Q: What does optB88-vdW on rev-vdW-DF2 geometries give for an ordered monolayer of the carboxylic acid C3H6O2 (R-COOH → RCOO* + ½ H2, R = ethyl) on bare Cu(100) (3.94 molecules per nm², 1 per cell) (remark: not checked against measurements; noisy by about 0.05 eV)?
A: The substrate work function before coating is 4.82 eV.

Q: What does optB88-vdW on rev-vdW-DF2 geometries give for an ordered monolayer of the alkyne C20H38 (R-C≡CH → RCC* + ½ H2, R = octadecyl) on bare Au(111) surface (packing density 4.58 molecules/nm², 1 per supercell) (remark: not checked against measurements; noisy by about 0.05 eV; without the herringbone reconstruction)?
A: The substrate work function before coating is 5.46 eV.

Task: estimate the optB88-vdW on rev-vdW-DF2 geometries result for an ordered monolayer of the amine C18H39N (R-NH2 → RNH2*, R = octadecyl) on bare Mo(110) (3.58 molecules per nm², 1 per cell) (remark: not checked against measurements; noisy by about 0.05 eV).
Answer: substrate work function before coating 4.84 eV

Q: What does optB88-vdW on rev-vdW-DF2 geometries give for an ordered monolayer of the carboxylic acid C9H18O2 (R-COOH → RCOO* + ½ H2, R = octyl) on bare W(110) surface (packing density 4.04 molecules/nm², 2 per supercell) (remark: not checked against measurements; noisy by about 0.05 eV)?
A: The substrate work function before coating is 5.06 eV.